Simulation summary

hexagonal Al₁₁InO₁₇ (space group No. 194) by DFT-PBEsol => cell volume per atom 10.8 Å^3/atom
rhombohedral Al₂In₄P₃Sb₂As (space group No. 146), -1.5% biaxial strain in the (10-10) plane by DFT (r2SCAN) => strain energy Es 4.680 meV atom⁻¹, mean in-plane stress σ∥ (positive = tensile) -1.837 GPa